Simulation summary

compound	space group	method	min. optical phonon freq. at Γ (imag. as negative) [cm^-1]
monoclinic Zn₃PbSSe₂Te	Pm, monoclinic	PET-OMAD-S (machine-learned potential)	33.58